Computed values

## monolayer NbOI₂ in the NbOI₂-type structure, at -2% strain along the halogen-bridged axis with the other axis held, in a form with the cell's two metals shifted opposite ways, on the polar form's lattice
PBEsol results
remark: not checked against measurements
energy referenced to the polar configuration: 0.37 meV per 8-atom cell

## single-layer NbOCl₂ with the NbOI₂-type structure, at +4% strain along the halogen-bridged axis with the other axis held, in a form with no polar shift, on the polar form's lattice
HSE06 on r²SCAN+rVV10 geometries results
remark: not checked against measurements
energy referenced to the polar configuration: 69.79 meV per 8-atom cell

## single-layer TiOCl₂ with the NbOI₂-type structure, without the polar distortion, at its own equilibrium lattice
LDA results
remark: not checked against measurements
energy referenced to the polar configuration: 60.42 meV per 8-atom cell